Computed values

| Compound | Symmetry | System | Method | Remark | ²⁹Si isotropic hyperfine coupling constant [MHz] | ²⁹Si dipolar hyperfine coupling T (A∥ = a_iso + 2T) [MHz] |
|---|---|---|---|---|---|---|
| Si | - | Ga_Si-Co_i, charge 0, spin 1, about C3v symmetry, nucleus: Si with 4 Si at 2.35 to 2.36 Å, 4.52 Å from the atom with the most spin, mean of 3 alike | DD-PBE0 on HSE06 geometries | the isotropic part lacks core polarization | -4.06 | -0.60 |
| 4H-SiC | P63mc | As on Si's site next to Mg on Si's site, 4H polytype, charge 0, spin 1/2, on the quasi-cubic site of Si and the quasi-cubic site of Si, about C1 symmetry, nucleus: Si with 4 C at 1.85 to 1.89 Å, 1.85 Å from the atom with the most spin, the higher in isotropic coupling's size of 2 such | PBEsol on HSE06 geometries | the isotropic part lacks core polarization | 17.4 | -0.37 |